| crystal | case | theory | remark | result |
|---|---|---|---|---|
| InGaZnO4 in the amorphous state | O atom (of those within 4 Å) whose 1s level changes most at an O vacancy (charge +2) | HSE06 on r²SCAN geometries | such values missed their lab check; a learned potential made the glass; some sites include a lasting rearrangement of the glass | size of the quadrupole coupling C_Q of ¹⁷O (mean over the 9 sites where it's bonded to 2 In, 1 Ga and 1 Zn) 2.90 MHz; average magnitude of C_Q = e²qQ/h for ¹⁷O over the 6 sites with a bonding environment of 3 In and 1 Ga 3.10 MHz; average magnitude of C_Q = e²qQ/h for ¹⁷O over the 4 sites with a bonding environment of 3 In and 1 Zn 2.66 MHz; average magnitude of C_Q = e²qQ/h for ¹⁷O over the 6 sites with a bonding environment of 1 In and 2 Ga 5.82 MHz; size of the quadrupole coupling C_Q of ¹⁷O (mean over the 6 sites where it's bonded to 1 In, 1 Ga and 1 Zn) 5.59 MHz; size of the quadrupole coupling C_Q of ¹⁷O (mean over the 9 sites where it's bonded to 1 In, 1 Ga and 2 Zn) 2.83 MHz |
| amorphous In-Ga-Zn oxide (In:Ga:Zn = 4:2:3) | hydroxyl's O at an O vacancy holding two H (charge +2) | r2SCAN | such values missed their lab check; a learned potential made the glass | average magnitude of C_Q = e²qQ/h for ¹⁷O across 6 sites 5.18 MHz; ¹⁷O NMR quadrupolar coupling magnitude abs(C_Q), lowest of 6 sites 2.47 MHz; max abs(C_Q) of ¹⁷O over 6 sites 6.63 MHz; spread (1 s.d.) in the absolute value of the nuclear quadrupole coupling constant C_Q of ¹⁷O among 6 sites 1.58 MHz |
| amorphous In-Ga oxide (In:Ga = 3:1) | O atom (of those within 4 Å) whose 1s level changes most at an O vacancy (charge 0) | r2SCAN | such values missed their lab check; a learned potential made the glass; some sites may ionize in a larger cell; some sites aren't minima in HSE06; some sites include a lasting rearrangement of the glass | average magnitude of C_Q = e²qQ/h for ¹⁷O across 14 sites 4.40 MHz; ¹⁷O NMR quadrupolar coupling magnitude abs(C_Q), lowest of 14 sites 1.43 MHz; max abs(C_Q) of ¹⁷O over 14 sites 6.86 MHz; spread (1 s.d.) in the absolute value of the nuclear quadrupole coupling constant C_Q of ¹⁷O among 14 sites 1.55 MHz; average magnitude of C_Q = e²qQ/h for ¹⁷O over the 5 sites with a bonding environment of 2 In and 1 Ga 5.14 MHz; size of the quadrupole coupling C_Q of ¹⁷O (mean over the 4 sites where it's bonded to 3 In) 4.64 MHz |
| Ga2O3 in the amorphous state | O atom (of those within 4 Å) whose 1s level changes most at an O vacancy (charge 0) | HSE06 on r²SCAN geometries | such values missed their lab check; a learned potential made the glass; some sites include a lasting rearrangement of the glass | average magnitude of C_Q = e²qQ/h for ¹⁷O across 17 sites 5.52 MHz; ¹⁷O NMR quadrupolar coupling magnitude abs(C_Q), lowest of 17 sites 3.40 MHz; max abs(C_Q) of ¹⁷O over 17 sites 7.45 MHz; spread (1 s.d.) in the absolute value of the nuclear quadrupole coupling constant C_Q of ¹⁷O among 17 sites 1.07 MHz; size of the quadrupole coupling C_Q of ¹⁷O (mean over the 12 sites where it's bonded to 3 Ga) 6.03 MHz; size of the quadrupole coupling C_Q of ¹⁷O (mean over the 3 sites where it's bonded to 4 Ga) 3.76 MHz |
| amorphous In-Ga-Zn oxide (In:Ga:Zn = 5:1:3) | hydroxyl's O at an O vacancy holding two H (charge +2) | HSE06 on r²SCAN geometries | such values missed their lab check; a learned potential made the glass; some sites include a lasting rearrangement of the glass | average magnitude of C_Q = e²qQ/h for ¹⁷O across 4 sites 5.05 MHz; ¹⁷O NMR quadrupolar coupling magnitude abs(C_Q), lowest of 4 sites 4.35 MHz; max abs(C_Q) of ¹⁷O over 4 sites 5.93 MHz; spread (1 s.d.) in the absolute value of the nuclear quadrupole coupling constant C_Q of ¹⁷O among 4 sites 0.69 MHz |
| amorphous Ga-Zn-O with Ga:Zn = 2:1 | O atom (of those within 4 Å) whose 1s level changes most at an O vacancy (charge +2) | HSE06 on r²SCAN geometries | such values missed their lab check; a learned potential made the glass; some sites include a lasting rearrangement of the glass | average magnitude of C_Q = e²qQ/h for ¹⁷O across 6 sites 4.87 MHz; ¹⁷O NMR quadrupolar coupling magnitude abs(C_Q), lowest of 6 sites 3.32 MHz; max abs(C_Q) of ¹⁷O over 6 sites 6.13 MHz; spread (1 s.d.) in the absolute value of the nuclear quadrupole coupling constant C_Q of ¹⁷O among 6 sites 1.15 MHz |
| amorphous In-Zn-O with In:Zn = 1:3 | hydroxyl's O at an O vacancy holding two H (charge +2) | HSE06 on r²SCAN geometries | such values missed their lab check; a learned potential made the glass | average magnitude of C_Q = e²qQ/h for ¹⁷O across 4 sites 5.23 MHz; ¹⁷O NMR quadrupolar coupling magnitude abs(C_Q), lowest of 4 sites 4.11 MHz; max abs(C_Q) of ¹⁷O over 4 sites 5.84 MHz; spread (1 s.d.) in the absolute value of the nuclear quadrupole coupling constant C_Q of ¹⁷O among 4 sites 0.76 MHz |
| amorphous InGaZnO_x (In/Ga/Zn molar ratio 3/1/2) | O atom (of those within 4 Å) whose 1s level changes most at an O vacancy (charge +2) | HSE06 on r²SCAN geometries | such values missed their lab check; a learned potential made the glass; some sites include a lasting rearrangement of the glass | average magnitude of C_Q = e²qQ/h for ¹⁷O across 21 sites 3.90 MHz; ¹⁷O NMR quadrupolar coupling magnitude abs(C_Q), lowest of 21 sites 2.09 MHz; max abs(C_Q) of ¹⁷O over 21 sites 6.38 MHz; spread (1 s.d.) in the absolute value of the nuclear quadrupole coupling constant C_Q of ¹⁷O among 21 sites 1.34 MHz; size of the quadrupole coupling C_Q of ¹⁷O (mean over the 3 sites where it's bonded to 2 In, 1 Ga and 1 Zn) 3.33 MHz; average magnitude of C_Q = e²qQ/h for ¹⁷O over the 3 sites with a bonding environment of 2 In and 2 Zn 2.83 MHz |
| amorphous InGaZnO_x (In/Ga/Zn molar ratio 5/1/6) | O atom (of those within 4 Å) whose 1s level changes most at an O vacancy (charge 0) | LAK on r²SCAN geometries | such values missed their lab check; a learned potential made the glass; some sites may ionize in a larger cell; some sites include a lasting rearrangement of the glass | average magnitude of C_Q = e²qQ/h for ¹⁷O across 15 sites 2.83 MHz; ¹⁷O NMR quadrupolar coupling magnitude abs(C_Q), lowest of 15 sites 0.92 MHz; max abs(C_Q) of ¹⁷O over 15 sites 5.19 MHz; spread (1 s.d.) in the absolute value of the nuclear quadrupole coupling constant C_Q of ¹⁷O among 15 sites 1.18 MHz |
| amorphous In-Ga-Zn oxide (In:Ga:Zn = 2:1:2) | hydroxyl's O at interstitial H (charge -1; with two electrons trapped on metals) | HSE06 on r²SCAN geometries | such values missed their lab check; a learned potential made the glass; most sites may ionize in a larger cell; some sites aren't minima in HSE06; most sites include a lasting rearrangement of the glass; most sites are probably less stable than at charge +1 | average magnitude of C_Q = e²qQ/h for ¹⁷O across 16 sites 5.30 MHz; ¹⁷O NMR quadrupolar coupling magnitude abs(C_Q), lowest of 16 sites 3.77 MHz; max abs(C_Q) of ¹⁷O over 16 sites 6.87 MHz; spread (1 s.d.) in the absolute value of the nuclear quadrupole coupling constant C_Q of ¹⁷O among 16 sites 1.03 MHz; average magnitude of C_Q = e²qQ/h for ¹⁷O over the 3 sites with a bonding environment of 2 In and 1 Zn 5.28 MHz; average magnitude of C_Q = e²qQ/h for ¹⁷O over the 3 sites with a bonding environment of 1 In and 1 Zn 5.60 MHz |
| amorphous InGaZnO_x (In/Ga/Zn molar ratio 4/1/1) | hydroxyl's O at interstitial H (charge -1; with two electrons trapped on metals) | r2SCAN | such values missed their lab check; a learned potential made the glass; some sites may ionize in a larger cell; some sites aren't minima in HSE06; some sites include a lasting rearrangement of the glass; most sites are probably less stable than at charge +1 | size of the quadrupole coupling C_Q of ¹⁷O (mean over the 4 sites where it's bonded to 3 In) 5.51 MHz; average magnitude of C_Q = e²qQ/h for ¹⁷O over the 3 sites with a bonding environment of 1 In and 1 Ga 6.39 MHz |
| amorphous Ga-Zn oxide (Ga:Zn = 1:1) | O atom (of those within 4 Å) whose 1s level changes most at an O vacancy holding one H (charge -1; with two electrons trapped on metals) | LAK on r²SCAN geometries | such values missed their lab check; a learned potential made the glass; most sites are probably less stable than at charge +1 | average magnitude of C_Q = e²qQ/h for ¹⁷O across 6 sites 3.99 MHz; ¹⁷O NMR quadrupolar coupling magnitude abs(C_Q), lowest of 6 sites 1.63 MHz; max abs(C_Q) of ¹⁷O over 6 sites 4.90 MHz; spread (1 s.d.) in the absolute value of the nuclear quadrupole coupling constant C_Q of ¹⁷O among 6 sites 1.20 MHz |